First-principles data

crystal	symmetry	method	ΔEf [eV/atom]	lab value
ZrCoNi2Be2	Cmmm	r²SCAN	-0.4	-
ClF2In3	No. 129	r²SCAN+rVV10	-1.6	-
Ti3GaC	Cmcm	r²SCAN	-0.8	-
Cd3O2S14Zn13	No. 115	r²SCAN	-1.0	-
GaO6SbSr2	No. 87	r²SCAN	-2.5	-
Be5P8Zn7	No. 115	r²SCAN	-0.3	-
Br3La13P12	No. 87	r²SCAN+rVV10	-1.7	-
GaIr5Ti2	No. 123	r²SCAN	-0.8	-
Cd3InNS3	No. 8	r²SCAN+rVV10	-0.5	-
Ca4GeHf3O12	No. 2	r²SCAN	-3.3	-
CoFe4MnRh2	No. 123	r²SCAN	-0.2	-
CaO4Rh2	No. 62	r²SCAN	-1.7	-
Hf2NiRu	No. 225	r²SCAN	-0.6	-
Fe2K2O6Si	No. 78	r²SCAN+U	-2.2	-
AlOSc3	No. 221	r²SCAN	-1.6	-
CuSn2Zr6	No. 189	r²SCAN+rVV10	-0.4	-
D022 tantalum trialuminide	No. 139	r²SCAN	-0.4	formation enthalpy -95.3 kJ/mol, or -0.247 eV/atom (298 K, Knudsen effusion mass spectrometry)
MnO3Zn2	No. 26	r²SCAN	-1.7	-
strontium nickelate (SrNiO3)	No. 62	r²SCAN	-2.0	-
TeZr2	No. 194	r²SCAN	-0.6	-
Zn2GaTi2N5	Cc	r²SCAN	-1.0	-
C4FMo2NaTa2	No. 129	r²SCAN	-0.7	-
Be2HfF8	I41/acd	r²SCAN	-3.7	-
In2O7Zn4	No. 194	r²SCAN	-1.6	-